DFT results

Formula & Space group & System & Theory & Remark & Migration barrier for diffusion within the (010) plane (without zero-point energy) [eV] & Migration barrier for diffusion within the (010) plane (with zero-point energy) [eV] \\
\hline
TiSi$_2$ & Cmcm, #63 & argon interstitial migration, path involves Si kick-out, forming Ar_Si & DFT (r2SCAN) & not checked against measurements; the lowest interstitial has a host atom off its site, which may take a high barrier to reach; the small cell strains the interstitial, raising its energy; the small cell strains the saddle, raising its energy; the barrier within one plane is at rougher settings; one hop wasn't confirmed by a DFT saddle, so a barrier may be higher; a lower path may have been missed; reaching this path from the most stable site may cost more & 1.01 & 0.99 \\